{"formula": "SiGe (F-43m) with Be on 6.25% of the Si sites (1.5×10²¹ cm⁻³)", "case": "ordered alloy, periodic array of neutral dopants, at the undoped r2SCAN lattice, no spin-orbit coupling", "xc": "DFT (r2SCAN)", "remark": "not checked against measurements", "Ω_cell × rms hole–dopant matrix element Mkk′ for k and k′ 0.80 Å⁻¹ apart at 0.36 eV from the band edge [eV Å³]": 110}